compound & symmetry & case & theory & result \\
\hline
pyrite-type MgSe$_2$ & - & I$_{Se}$ center & r2SCAN with HSE06 band edges & zero phonon line (hole capture at charge -1) 1.66 eV; relaxation energy (hole capture at charge -1) 0.52 eV; mean phonon energy (hole capture at charge -1) 21 meV; lower bound on the Huang Rhys factor (hole capture at charge -1) 24.3; classical barrier to nonradiative capture (hole capture at charge -1) 0.63 eV; emission peak if radiative (hole capture at charge -1) 1.14 eV \\
orthorhombic Bi$_2$GeO$_5$ & Cmc2$_1$, No. 36 & self-trapped hole (STH) & r2SCAN & trapping energy 0.38 eV; level above valence band 1.16 eV; distortion energy 0.78 eV \\
tetragonal LaFeRhGe$_2$(101) & I$\bar{4}$m2, No. 119 & terminated by Fe over Ge and, on the other side, terminated by La over Rh & r2SCAN & mean surface energy 1.41 J/m²; mean tensile surface stress averaged over directions 0.5 N/m \\
tetragonal CuMnFeS$_4$(110) & P4$_1$22, No. 91 & terminated by a half layer of Cu over Mn$_2$Fe$_2$S$_8$ & r2SCAN & work function 5.74 eV \\